According to DFT-PBEsol, La2CoNiSe6 (space group R-3) has a D(E) averaged from about 0.4 eV below to about 0.4 eV above EF of 0.624 states/eV per atom.

According to DFT-PBEsol, CdSe (cadmium selenide) (space group Fm-3m) (remark: doubtful) has a D(E) averaged from about 0.4 eV below to about 0.4 eV above EF of 0.312 states/eV per atom.

At the r2SCAN+D3(BJ) level, Ca2Pd2Ag (space group C2/m) shows a D(E) averaged from about 0.4 eV below to about 0.4 eV above EF of 0.314 states/eV per atom.

According to DFT (LDA), Hf4SnPbAs6 (space group I-42m) has a D(E) averaged from about 0.4 eV below to about 0.4 eV above EF of 0.382 states/eV per atom.

At the HISS level, CaAuLi (space group Cm) shows a D(E) averaged from about 0.4 eV below to about 0.4 eV above EF of 0.387 states/eV per atom.

At the r2SCAN+SOC level, Hf3ZrGe4Sb4 (space group I4mm) (under 3 GPa) shows a D(E) averaged from about 0.4 eV below to about 0.4 eV above EF of 0.319 states/eV per atom.

According to WC, Mn5NiSn2N2 (space group I4/mmm) has a D(E) averaged from about 0.4 eV below to about 0.4 eV above EF of 0.855 states/eV per atom, a DOS spin polarization near EF of -21.74 % and a largest single-site spin moment (m_max) of 3.070 μ_B.

At the LAK level, AlB2 (aluminum diboride) (space group P6/mmm) shows a D(E) averaged from about 0.4 eV below to about 0.4 eV above EF of 0.116 states/eV per atom.

At the HISS level, LaLuScAu3 (space group I4/mmm) shows a D(E) averaged from about 0.4 eV below to about 0.4 eV above EF of 0.552 states/eV per atom.

At the DFT-HSE06 level, PdAgSn4 (space group P4/mmm) shows a D(E) averaged from about 0.4 eV below to about 0.4 eV above EF of 0.385 states/eV per atom.

At the DFT-PBEsol level, SrCa2Ni3Si6 (space group C2/m) shows a D(E) averaged from about 0.4 eV below to about 0.4 eV above EF of 0.353 states/eV per atom, a maximum zone-centre vibrational frequency of the computational cell of 370.7 1/cm and a mixing energy relative to SrNiSi2 and CaNiSi2 in the R-3m structure of 4.808 meV atom⁻¹.

According to optPBE-vdW, Nb3Pd (space group Pm-3n) has a D(E) averaged from about 0.4 eV below to about 0.4 eV above EF of 1.174 states/eV per atom.

At the rVV10 level, ZrNb2ReS8 (space group P3m1) (remark: doubtful: two programs disagree under rVV10) shows a D(E) averaged from about 0.4 eV below to about 0.4 eV above EF of 0.572 states/eV per atom.

At the rMS-RPBEl level, TiAg (space group P-6m2) (periodic 1/1 multilayer) shows a D(E) averaged from about 0.4 eV below to about 0.4 eV above EF of 1.214 states/eV per atom.

According to MS-B86bl, CrCu3Te2Se2 (space group Cmm2) has a D(E) averaged from about 0.4 eV below to about 0.4 eV above EF of 0.429 states/eV per atom, a DOS spin polarization near EF of 39.06 %, a largest single-site spin moment (m_max) of 1.926 μ_B and a mixing energy relative to CrCu3Se4 and CrCu3Te4 in the P-43m structure of 2.96 meV atom⁻¹.

At the DFT-HSE06 level, AlB2-type zirconium diboride shows a D(E) averaged from about 0.4 eV below to about 0.4 eV above EF of 0.083 states/eV per atom.